Simulation summary

When Pt2Mo-type VNi2 (Immm) (r2SCAN structure, axes a < b < c) is calculated with LAK, the areal ballistic conductance for transport normal to the (111) plane is 1.31 ×10¹⁵ S/m².
We ran PBEsol on r2SCAN+rVV10 geometries on rutile-phase TiO2 with 4 substitutional Zr on the Ti sublattice per 8-formula-unit supercell (Cm (No. 8), one SQS, σ_ij = 0, ideal rutile frame with a ≤ b) (remark: not checked against measurements; its symmetry isn't settled) and found that its mean Born dynamical charge of oxygen in the a direction is -2.88 e, its mean O BEC along b is -2.88 e and its average c-axis Born charge of oxygen is -3.44 e.
When interstitial Si in wurtzite AlN (P63mc) (in the lowest form on its migration path) is calculated with PBEsol (remark: depends on the cell's size; a rival form or path lies close; not checked against measurements), the minimum principal component of the elastic dipole tensor, charge state +4, Fermi level at the valence band maximum (positive for expansion) is -2.7 eV, the intermediate principal component of the defect elastic dipole in charge state +4, Fermi energy at the valence-band maximum, positive for a defect that expands the host is -0.5 eV and the largest elastic dipole eigenvalue at charge +4, Fermi energy at the valence-band maximum (positive if the lattice expands) is 29.8 eV.
We ran optB88-vdW//rev-vdW-DF2 on the reaction cyclo[C(CH3)(O)CHCHCHCH]* → (MeCp)* + O* on Rh(111) (remark: not checked against measurements) and found that its reaction energy at infinite separation of the adsorbed species is -0.92 eV.
When ruthenium (Ru) (No. 194) (strained along the (10-10) plane normal, no lateral cell relaxation) is calculated with r2SCAN (remark: past the first instability in r2SCAN), the volume change at 15% tensile strain is 15.0 %, the volume change at 18% tensile strain is 18.0 %, the volume change at 19.4% tensile strain is 19.4 %, the volume change at 21% tensile strain is 21.0 % and the volume change at 24% tensile strain is 24.0 %.
When GaN (P63mc) with Be on 1.39% of the Ga sites (6.1×10²⁰ cm⁻³) (periodic array of neutral dopants, at the undoped r2SCAN lattice) is calculated with r2SCAN (remark: not checked against measurements), the average linear lattice strain if the cell were allowed to relax is -0.145 %, the c-axis strain ε_c for an unconstrained cell is -0.106 %, the lattice strain perpendicular to the c axis upon cell relaxation is -0.165 %, the dopant lattice expansion coefficient β = (Δa/a)/N is -2.38 Å^3 and the theoretical bandgap shift caused solely by the dopants' lattice strain is 0.027 eV.
We ran ωB97X-D3(BJ) on the SiHCl3 + SiH(CH3)3 → SiH2Cl2 + SiCl(CH3)3 TS (ligand exchange, gas phase) (on the singlet potential energy surface) and found that its breaking silicon–chlorine bond distance is 2.35 angstrom, its bond order (Mayer) of the Si–Cl bond undergoing cleavage is 0.67, its breaking silicon–hydrogen bond distance is 1.75 angstrom, its bond order (Mayer) of the Si–H bond undergoing cleavage is 0.33, its r(Si–H) for the bond being formed is 1.54 angstrom and its Mayer bond order of the forming Si-H bond is 0.60.
We ran ωB97M-V/SMD//B3LYP-D4 with no outer waters and a literature proton hydration energy on the aqueous [Pt(OH)3(H2O)3]⁺/[Pt(OH)3(H2O)]⁻ redox couple (2 e⁻, 2 H2O released on reduction) (remark: this method missed its lab check; the method's mean absolute error on like measurements is 0.49 V) and found that its standard electrode potential relative to the standard hydrogen electrode (SHE) is 0.82 V.
We ran RPA@PBEsol//r2SCAN+rVV10 on H2S adsorbed on fluorinated monoclinic HfO2(-111), with 18.3 F per nm² (coverage 0.76 per nm², intact) (remark: not checked against measurements; the surface is metastable, as it has a lower form; a bond of the surface opens) and found that its E_ad (negative values indicate attraction to the surface) is -0.58 eV.
We ran RPBE//rev-vdW-DF2 on Al(C2H5)3 adsorbed on Al-terminated θ-CuAl2(001) precovered with 6.2 C2H5 per nm² (1.46 nm² cell) (remark: the same calculation in rev-vdW-DF2 missed its lab check on clean surfaces; the surface itself rearranges; it binds differently on the clean surface) and found that its adsorption energy relative to that on the clean surface (positive = destabilized) is 0.38 eV.
We ran r2SCAN+rVV10 on the band of the Si-H stretch of SiH bonded to Ge and two Si (one mode per cell) at the reacting site after the step Si2H6(g) → Si2H5* + H* (at two bonded surface atoms (bare Ge and bare Ge)) on Si(110) slab with H atoms on the remaining surface sites (1.3 nm² surface cell) (remark: not checked against measurements; this method's intensities are noisy on Si and Ge, and weak ones by twofold or more; the product may have lower forms) and found that its infrared intensity I_⊥ (per cell, field perpendicular to the surface plane) is 4.0 km/mol.
We ran r2SCAN on a Ga atom (neighbours O at 1.79, 1.87, 1.89 and 2.01 Å; nearest metal Zn at 2.77 Å; 2.5 Å from the defect) at an O vacancy (charge +2; the missing O was bonded to 3 Ga; nearest metals Ga at 2.5 Å, Ga at 2.7 Å, Ga at 3.3 Å, Zn at 3.3 Å and Zn at 3.4 Å) in amorphous In-Ga-Zn oxide (In:Ga:Zn = 1:2:1) (remark: such values missed their lab check; a learned potential made the glass; includes a lasting rearrangement of the glass; the sign means little, as η is near 1) and found that its gallium-71 quadrupolar coupling C_Q is -28.6 MHz and its EFG asymmetry parameter η is 0.90.
When Pd5InP (P4/mmm) (r2SCAN structure) is calculated with r2SCAN with spin–orbit coupling + Boltzmann transport with a constant relaxation time (remark: the same calculation in r2SCAN missed its lab check on Hall coefficients for a constant mean free path; a component's sign depends on the scattering that is assumed), the ordinary low-field Hall coefficient R_H for B ∥ a at 295 K (negative for electrons) is 2.14 ×10⁻¹⁰ m³/C, the initial slope dρ_H/dB of the ordinary Hall resistivity at 295 K for B ∥ c (negative if electron-like) is 3.18 ×10⁻¹⁰ m³/C and the directional mean of the ordinary Hall coefficient for ω_cτ ≪ 1 at 295 K (R_H < 0 for electrons) is 2.49 ×10⁻¹⁰ m³/C.
We ran rev-vdW-DF2 on the reaction Ti(N(CH3)2)Cl* → Ti(N(CH3)2)* + Cl* on Si-terminated C49-TiSi2(021) (axes a < c < b) and found that its TS Ti···Cl distance (bond cleavage) is 3.12 angstrom, its imaginary frequency of the transition state (magnitude, rigid slab) is 59 cm^-1, its total net Bader charge of the adsorbed species in the TS geometry is 0.26 e and its ΔE_ZPE‡ for the forward reaction is -0.05 eV.
We ran PBEsol on r2SCAN+rVV10 geometries on rutile TiO2 ((110) film strained 25% of the way to the lattice of IrO2, space group P42/mnm, the ideal rutile cell's axes a ≤ b) (remark: this method missed its lab check; its symmetry isn't settled; one mode may be slightly unstable) and found that its ε_∞ along a is 7.57, its ion-clamped dielectric constant along b is 7.57 and its optical-frequency dielectric constant for E ∥ c is 8.89.
When butylsilane adsorbed on bare Cu(111) (0.88 nm² cell) is calculated with rev-vdW-DF2//r2SCAN+rVV10 (remark: this method missed its lab check on desorption), the molecular adsorption energy (negative if bound) is -0.52 eV.
When inward migration of oxygen at the Al/Sc-terminated (111) surface of Al3Sc (O coverage 4.6 nm⁻² (4 per cell), least strongly bound atom, lowest-energy adsorption site → lowest-energy subsurface site (depth ≤ 2.15 Å), others stay on the surface) is calculated with r2SCAN+rVV10 + harmonic transition-state theory on rescaled rev-vdW-DF2 geometries and vibrations (remark: not checked against measurements), the decadic logarithm of the 200 °C rate coefficient in s⁻¹ is 3.8, the decadic logarithm of the 300 °C rate coefficient in s⁻¹ is 5.4 and the decadic logarithm of the 400 °C rate coefficient in s⁻¹ is 6.5.
We ran HSE06 on an N vacancy near the interface of pseudomorphic Al0.25Ga0.75N on GaN(0001) (4.2 Å into the GaN from interface 1, the Ga face, (0001), of GaN against Al0.25Ga0.75N, at a site bonded to 4 Ga) (remark: one site in one model; this method missed its lab check) and found that its vertical charge transition level above the GaN VBM (charge 0 → -1) is 3.86 eV, its reorganization energy in the final charge state, q = 0 → -1 is 0.70 eV, its vertical charge transition level above the GaN VBM (charge -1 → 0) is 2.40 eV, its reorganization energy in the final charge state, q = -1 → 0 is 0.76 eV and its mass-weighted distortion ΔQ (0/-1) is 3.0 amu^½ Å.
We ran HSE06-D3//r2SCAN+rVV10 on SiH4/fluorinated β-Ga2O3(010) (F_t 2.9 nm⁻², F_br 8.7 nm⁻²) (molecular adsorption, coverage 0.73 nm⁻²) (remark: not checked against measurements; the surface is metastable, as it has a lower form) and found that its E_ad (negative values indicate attraction to the surface) is -0.62 eV.
We ran r2SCAN on an O atom (bonded to 1 Ga and 3 Zn at 1.91 to 2.03 Å) in InGaZnO4 quenched into the amorphous state at 3 K ps⁻¹ (defect-free, melt-quenched sample 8) (remark: such values missed their lab check; a learned potential made the glass) and found that its ¹⁷O NMR quadrupolar coupling parameter C_Q is 2.08 MHz and its EFG asymmetry parameter η is 0.60.
We ran TASK on O_i near the a-HfO2/a-In3GaZn2O8 interface (distance to interface 1 = 2.8 Å, in a-HfO2, local coordination 3 Hf + 1 O at q = +2, 3 Hf at q = -2) (remark: one site in one model; the glass itself may hold the carrier; includes a wider rearrangement of the stack; the defect moves or rebonds away from this site; the same calculation in HSE06 missed its lab check) and found that its (0/-2) charge transition level above the VBM of amorphous In3GaZn2O8 is 0.24 eV.
When hydrolytic Si–Si cleavage by solvent water at a Si(OH)F-Si edge position of the H-passivated Si10 cage mimicking Si(100) (neat H₂O, direct path not via an adduct, 3 added explicit H₂O) is calculated with ωB97M-V/C-PCM//B3LYP-D4 (remark: this method missed its lab check; the change with temperature is unreliable), the log10 of the Eyring rate constant per bond (s⁻¹) in pure water at 80 °C is -1.4 and the log10 of the Eyring rate constant per bond (s⁻¹) in pure water at 160 °C is -0.4.
When the initial uptake of bis(cyclopentadienyl)ruthenium after the inhibitor trimethoxy(propyl)silane (100 Pa; a layer with a one-molecule gap in each cell wherever it stays) on adsorbate-free TiN(100) versus a-Si3N4 with coverages of 4.3 NH2 nm⁻² and 4.3 NH nm⁻² (precursor partial pressure 10 Pa) is calculated with transition-state theory on r2SCAN+rVV10 (no better than guessing on published processes) (remark: this method missed its lab check on sticking probabilities; first steps on ideal surfaces, not a film's selectivity; one patch of a glass that a learned potential made; the slab has a lower form; this approach missed its lab check on selectivity), the log₁₀(r(TiN(100))/r(Si3N4)), T = 150 °C is 24.5.
When the H3PO4-induced splitting of the Si–N bond in a water-solvated silicon nitride cluster (Si(NH2)2(OH)-NHSiH3) (3 added explicit waters, c(etchant) = 1 mol/L, associative path instead of the lowest path located) is calculated with DLPNO-CCSD(T)/CBS//B3LYP-D4 plus ωB97M-V/SMD solvation (remark: this method missed its lab check; ωB97M-V's Si-N barriers are far below those from measured etch rates), the overall free-energy barrier ΔG‡ (25 °C, largest climb from the reactants or any earlier minimum) is 70.3 kJ mol⁻¹.
When an O atom (bonded to 1 In and 2 Zn; to 1 In and 3 Zn without the defect; 2.49 Å from the defect) at an O vacancy holding one H (charge +1; as H on metal; the missing O was bonded to 1 Ga and 3 Zn; nearest metals Ga at 1.7 Å, Zn at 1.9 Å, Zn at 2.5 Å, Zn at 2.6 Å and Zn at 3.2 Å) in amorphous multicomponent oxide with In, Ga and Zn cations in a mole ratio of 1:1:4 is calculated with r2SCAN (remark: such values missed their lab check; a learned potential made the glass; includes a lasting rearrangement of the glass), the ¹⁷O NMR quadrupolar coupling parameter C_Q is 4.84 MHz and the EFG asymmetry parameter η is 0.37.
We ran r2SCAN ΔSCF on HSE06 geometries on a Si atom (bonded to 1 H at 1.46 Å and 3 O at 1.61 to 1.62 Å; bonded to the added H; 2.9 Å into the amorphous SiO2 from the SiO2/HfO2 interface nearest the channel's upper face) at interstitial H (charge -1; 2.2 Å into the amorphous SiO2 from the Si0.75Ge0.25/SiO2 interface at the channel's upper face) in a stack of HfO2/SiO2 on Si0.75Ge0.25(001) strained to Si (remark: atoms' shifts narrowly missed their lab check; one small model of the interface; the alloy is an ordered stand-in; includes a wider rearrangement of the stack; atoms move off their sites; the frozen core made Si's shifts 12% too large in test molecules) and found that its defect-induced shift in the Si 2p binding energy of the same atom is -0.38 eV.
We ran rev-vdW-DF2 on the band of the antisymmetric Mo-Cl stretch of Cl bonded to Mo (one mode per cell) at the reacting site after the step O-MoCl4* + NH3 → O-MoCl3(NH2)* + HCl (earlier: MoCl5 binds at O-H and loses Cl as HCl) on alpha-cristobalite SiO2 (101) surface carrying 4.9 × 10¹⁴ single silanols/cm² (1.6 nm² surface cell) (remark: the product may have lower forms) and found that its mean bond length ⟨r⟩ of the stretching bonds is 2.280 angstrom.
When the hydrolytic cleavage of Si–H by liquid water in the Si(GeH3)2F–H cluster representing SiGe (associative mechanism, in pure water, 3 extra water molecules treated explicitly) is calculated with ωB97M-V/SMD//B3LYP-D4 (remark: this method missed its lab check), the gas-phase electronic term ΔE‡_gas of the Gibbs energy of activation at 25 °C is 59.8 kJ mol⁻¹, the solvation contribution to the Gibbs free energy of activation (implicit solvent, 25 °C) is -17.3 kJ mol⁻¹, the zero-point vibrational energy (ZPVE) contribution to the Gibbs energy of activation at 25 °C is -7.7 kJ mol⁻¹, the thermal correction to ΔH‡ at 25 °C (ZPE not included) is -0.4 kJ mol⁻¹ and the entropic contribution (−TΔS‡) to the Gibbs free energy of activation at 25 °C is 45.1 kJ mol⁻¹.
When an O vacancy with added 2 H near the interface of amorphous SiO2 on amorphous InGaZnO4 (model 2) (1.2 Å into the amorphous InGaZnO4 from interface 1) is calculated with r2SCAN (remark: one site in one model; the defect moves or rebonds away from this site; a nearby site is lower; a lower structure may be missing; the passivant doesn't stay bonded at the defect; an unsure charge correction; not checked against measurements), the passivation energy gain relative to 2 free H atoms (positive = bound), for the Fermi level at E_V in a-InGaZnO4 is 9.81 eV, the binding energy against dissociation into 2 free H atoms (positive = bound), at E_F = E_V + E_g/2 of amorphous InGaZnO4 is 8.30 eV and the binding energy of 2 H relative to free atoms (positive = bound), with the Fermi level at the conduction band minimum of amorphous InGaZnO4 is 6.79 eV.
We ran scalar-relativistic PBE0 on the chlorine–bromine neutral-atom pair in isolation (lowest-lying state found, measured from the free-atom dissociation limit) (remark: not checked against measurements) and found that its potential energy of interaction with the atoms 1.1 Å apart is 72.25 eV, its potential energy of interaction with the atoms 1.2 Å apart is 45.52 eV, its potential energy of interaction with the atoms 1.3 Å apart is 27.86 eV, its potential energy of interaction with the atoms 1.4 Å apart is 16.33 eV, its potential energy of interaction with the atoms 1.5 Å apart is 8.881 eV and its potential energy of interaction with the atoms 1.6 Å apart is 4.126 eV.
We ran r2SCAN+rVV10 on AlMe2(OiPr) adsorbed on bare monoclinic ZrO2(-111) (molecular adsorption, coverage 0.75 nm⁻²) (remark: not checked against measurements; counts from the monomer, though the vapour can be largely dimers) and found that its E_ad (negative values indicate attraction to the surface) is -3.37 eV.
We ran r2SCAN+rVV10 on initially clean β-Si3N4(10-10) with 0.8 N/nm² replaced by Cl (3 Cl per N) (1.32 nm² supercell) (remark: a rebuilt layer, which a real surface needn't reach; from a provisional projection) and found that its initial-state average ICOHP of the back bonds to N left unbroken, for surface Si that gains 1 added Cl neighbours is -9.75 eV and its average Si-N back-bond ICOHP after surface modification (unbroken bonds, surface Si with 1 added Cl) is -7.98 eV.